Simulation summary

WMoSeTe3 (P3m1, No. 156), point defect P_Se, 1 out of 4 by GGA-PBEsol (remark: doubtful: the moment doesn't fit the electron count, so bands are partly filled on this k-mesh) => total spin magnetic moment of the cell 0.536 μB, largest on-site spin moment 0.057 μB
GaAl2N3 (Cm), neutral Ga vacancy (site 2 of 2), 24-atom cell by r²SCAN+D3(BJ) => total spin magnetic moment of the cell 3 μB, largest on-site spin moment 0.521 μB
HfZrBr8 (P2, No. 3), point defect V_Br[0] (site 4 of 4), cell size N_atoms = 30 by PBE+D3(BJ) => total spin magnetic moment of the cell 1 μB, largest on-site spin moment 0.260 μB
K2Sb2Al2O7 (P-3m1, No. 164), point defect Sn_Sb, 1 out of 4 by PBE+D3 => total spin magnetic moment of the cell 1 μB, largest on-site spin moment 0.556 μB
wurtzite aluminum nitride, point defect C_N, doped with 25% carbon and biaxially strained by -0.5% in the (0001) plane by r²SCAN+D3(BJ) (remark: doubtful) => total spin magnetic moment of the cell 0.234 μB, largest on-site spin moment 0.077 μB
2H-lead iodide, point defect Ga_Pb, -0.75% biaxial strain in the (0001) plane, 1/9 doping by PBE+D3(BJ) => total spin magnetic moment of the cell 0.991 μB, largest on-site spin moment 0.288 μB
InGaS3 (Cm, No. 8), point defect Ti_Ga, 25% Ti doping by r²SCAN => total spin magnetic moment of the cell 1 μB, largest on-site spin moment 0.692 μB
In5AlSb6 (Pmm2, No. 25), point defect In_Sb[0] (site 3 of 4), cell size N_atoms = 24 by GGA-PBE (remark: doubtful) => total spin magnetic moment of the cell 0.161 μB, largest on-site spin moment 0.034 μB